DFT results

Formula & Symmetry & Case & Functional & Remark & Result \\
\hline
wurtzite AlN with Hf on 8.33% of the cation sites and C on 8.33% of the anion sites & - & stress-free, one quasi-random Al44Hf4C4N44 cell, uniform polarization reversal through the layered hexagonal structure & PBEsol & not checked against measurements & switching barrier 158.0 meV per formula unit; energy of the reversed state relative to the start, with the dopants left in place 18.3 meV per formula unit; spontaneous polarization (half the charge switched along c) 122.3 μC/cm² \\
ZnGaInO$_4$ & P2/m & Sn–vacancy defect pair (Sn$_{In}$–V$_{In}$), Ga and Zn ordered in rows, charge -1, spin 1/2, on the In site with 6 O at a mean 2.19 Å and the In site with 6 O at a mean 2.19 Å, about C1 symmetry, nucleus: Zn with 5 O at 1.97 to 2.20 Å, 2.02 Å from the atom with the most spin & DD-PBE0 on HSE06 geometries & the isotropic part lacks core polarization & isotropic ⁶⁷Zn hyperfine coupling a -17.3 MHz; axial ⁶⁷Zn hyperfine coupling b (A∥ = a + 2b) 1.93 MHz \\
bond scission of adsorbed CH$_3$C(O)O that gives CH$_2$C(O)O* and H* on ruthenium (10$\bar{1}$5) & - & - & harmonic transition-state theory on rev-vdW-DF2 & this method missed its lab check on barriers & log10 of the forward rate constant in s⁻¹ (200 °C) 3.3; log10 of the forward rate constant in s⁻¹ (300 °C) 4.8; log10 of the forward rate constant in s⁻¹ (400 °C) 5.8; log10 of the backward rate constant in s⁻¹ (300 °C, per site at unit coverages) 6.4 \\
gaseous SOBr2 & - & name: thionyl bromide & CCSD(T)//ωB97X-D3(BJ) & not checked against measurements & vertical ionization energy 10.55 eV; adiabatic ionization energy 10.29 eV; vertical electron affinity 1.08 eV; adiabatic electron affinity 2.64 eV \\
near-interface H interstitial in SiO$_2$/Si(110) & - & 0.1 Å into the Si from interface 2, bonded to 2 Si at charge +1, bonded to 1 Si at charge -1, Fermi level at the VBM of Si, against H2 molecules & r2SCAN & one site in one model; its depth differs with its charge; not checked against measurements & formation energy (charge +1) 0.73 eV \\
amorphous InGaZnO_x (In/Ga/Zn molar ratio 2/1/1) & - & O atom (bonded to 1 In, 1 Ga and 2 Zn; 3.88 Å from the defect) at an O vacancy holding one H (charge +1; as H on metal; the missing O was bonded to 2 Ga and 1 Zn; nearest metals Ga at 1.9 Å, Zn at 1.9 Å, Ga at 2.4 Å, Ga at 2.4 Å and Ga at 3.4 Å) & r2SCAN & such values missed their lab check; a learned potential made the glass & quadrupole coupling C_Q of ¹⁷O 2.32 MHz; field-gradient asymmetry η 0.81 \\
I_W in WSi$_2$(112) (tetragonal, Si-terminated, site depth 3.1 Å) & - & - & RPBE on rescaled rev-vdW-DF2 geometries & the same calculation in rev-vdW-DF2 missed its lab check on pure metals; metastable, as a structure with a displaced host atom lies over 1 eV lower; reference state: metastable, as a structure with a displaced host atom lies lower & segregation energy (from the like site 5.1 Å deep, negative if this site is favored) -1.20 eV \\
dissociation of gaseous FeI(CO)$_2$ into FeI(CO) and CO & - & - & B2GP-PLYP-D3(BJ)//ωB97X-D3(BJ) & not checked against measurements & bond dissociation energy at 0 K 0.57 eV \\
Ge(001)-(2×1)-H surface & - & reaction Si3H8(g) + H* → SiH3* + Si2H6(g) (exchange with a surface group; the molecule's Si atom gives one of its own H atoms to the leaving group, and takes the surface's) at a surface Ge atom, 2.56 nm² cell & transition-state theory on rev-vdW-DF2//r2SCAN+rVV10 & not checked against measurements; a higher saddle may lie on the way & log10 of the rate of crossing the barrier in s⁻¹ (from the gas at 1 Torr, per free site, 300 °C) -10.6; log10 of the rate of crossing the barrier in s⁻¹ (from the gas at 1 Torr, per free site, 400 °C) -8.9; log10 of the rate of crossing the barrier in s⁻¹ (from the gas at 1 Torr, per free site, 500 °C) -7.5; log10 of the rate constant of crossing the barrier in s⁻¹ (from the adsorbed state, 300 °C) -2.0; log10 of the rate constant of crossing the barrier in s⁻¹ (from the adsorbed state, 400 °C) 0.2; log10 of the rate constant of crossing the barrier in s⁻¹ (from the adsorbed state, 500 °C) 1.8 \\
gas-phase dissociation BMeI → BMe + I & - & - & r2SCAN-D4//ωB97X-D3(BJ) & not checked against measurements & bond dissociation energy at 0 K 2.93 eV \\
tetragonal (P42/nmc) Hf0.5Zr0.5O2 with Cr on 12.5% of the cation sites and compensating vacancies on 3.12% of the O sites & - & stress-free, one quasi-random Hf14Zr14Cr4O62 cell & HSE06 & not checked against measurements; the tetragonal cell is distorted, and is tetragonal only on average & shortest edge of the pseudocubic cell 5.046 Å; middle edge of the pseudocubic cell 5.067 Å; longest edge of the pseudocubic cell 5.141 Å \\
amorphous In-Ga-O with In:Ga = 1:5 & - & O atom (bonded to 3 Ga at 1.84 to 2.00 Å), defect-free, quenched sample 1 & r2SCAN & such values missed their lab check; a learned potential made the glass & quadrupole coupling C_Q of ¹⁷O 4.30 MHz; field-gradient asymmetry η 0.53 \\
Si at the Σ3 (111)[1$\bar{1}$0] STGB of Mo (bcc) & - & substituting for Mo, 5.82 solute atoms per nm² & r2SCAN & - & shortest Si-Mo distance 2.40 Å; Bader charge of the Si solute -0.56 e; expansion normal to the boundary, relative to the clean one -0.23 Å \\
zinc-blende InAs & F$\bar{4}$3m & Se replacing As & HSE06 & a further charge may be stable; this method missed its lab check & highest stable charge 1 e; lowest stable charge 0.00 e \\
Si & Fd$\bar{3}$m & under a constant hydrostatic tension of 2 GPa, in shear on (111) along [11-2], other stresses relaxed, stress and strain counted from the hydrostatic state & r2SCAN & - & shortest Si-Si distance (among the unstrained crystal's neighbours, at the highest stress) 2.35 Å; longest Si-Si distance (among the unstrained crystal's neighbours, at the highest stress) 2.45 Å \\
splitting of an adsorbed C$_2$H$_4$ molecule into 2 CH$_2$ adspecies on Ni(111) & - & - & RPBE//rev-vdW-DF2 & not checked against measurements & reaction energy (each species adsorbed separately) 0.57 eV \\